| Compound | Space group | System | Theory | Remark | Result |
|---|---|---|---|---|---|
| PtPS | P213 | (110) surface, 8.2 Å film | HSEsol+SOC | doubtful: it includes the strain energy of another functional's geometry | surface energy 0.70 J/m2 |
| tetragonal HfPtPd2 | P4/mmm, No. 123 | - | LDA | - | density of states within about 0.4 eV of the Fermi level 0.354 states/eV per atom |
| tetragonal KRh2P2 | I4/mmm, No. 139 | (101) slab, 7.4-Å-thick slab | vdW-DF-cx | - | work function 4.31 eV |
| tetragonal Pt8Ag | I4/mmm, No. 139 | (100) slab, 5.0-Å-thick slab | PET-OMAD-S (machine-learned potential) | - | surface energy 2.27 J/m2 |
| Zr6RuS | P-1 | - | r²SCAN | - | formation energy -0.53 eV/atom |
| orthorhombic ScIrRuAs2 | F222, No. 22 | - | HSE06 | - | calculated band gap 0.00 eV |
| cobalt(III) selenide | - | (0001) surface slab, ca. 10 Å thick, outermost cobalt exchanged for chromium | GGA-PBEsol | - | spin polarisation near the Fermi level 3.62 % |
| rhombohedral Y4TeSe2 | R-3m, No. 166 | - | GGA-PBEsol | - | bulk modulus 68 GPa |